compound, space group, method, result
CuPdNbTi, "P4mm, No. 99", DFT-r2SCAN, energy of formation -0.3 eV per atom
Al2Ag, "P-3m1, No. 164", DFT-r2SCAN, bulk modulus 99 GPa
Hg(SeH)I, R3m, r2SCAN+rVV10, nearest neighbours (H–Se) 1.48 Å; nearest neighbours (Hg–Se) 2.71 Å; nearest neighbours (Hg–I) 2.72 Å
Cu9Zr2Y, "R-3m, No. 166", DFT-r2SCAN, resistivity times mean free path along worst axis 21.1 ×10⁻¹⁶ Ω m²
AlAgSeS, "Cc, No. 9", DFT-r2SCAN, mean electron mass 0.21 electron masses
ScFe6Ge6, P6/mmm, DFT-r2SCAN, shear modulus 86.5 GPa; Young's modulus 213 GPa; Poisson ratio 0.23; density 7.53 g/cm³; hydrostatic bulk modulus 133 GPa; universal anisotropy index 0.27
CuScS2, R3m, r2SCAN shifted to the HSE06 gap, refractive index at long wavelengths 2.80; electronic permittivity 7.81; refractive index at 589 nm 3.19; birefringence at long wavelengths 0.128; birefringence at 589 nm 0.099; onset of direct absorption at 1 per μm 2.68 eV
InCo2Sc2, "Cmmm, No. 65", DFT-r2SCAN, mean Bader basin volume (Sc) 11.5 Å³; mean Bader basin volume (Co) 18.1 Å³; mean Bader basin volume (In) 29.0 Å³